iron digermanide (Fmmm, no. 69)
functional: DFT (PBEsol)
ΔHf: -0.18 eV per atom